* β-ZrF₄(100) plus one ZrF₄ formula unit, reaction Zr* + 4 F* + Hhfac(g) → ZrF3(hfac)(g) + HF(g) at the added Zr atom (originally bonded to 6 F), in-plane supercell area: 1.54 nm2: RPBE//r2SCAN+rVV10 (remark: r2SCAN+rVV10 missed its lab check on which materials etch) overall reaction energy per removed atom 0.03 eV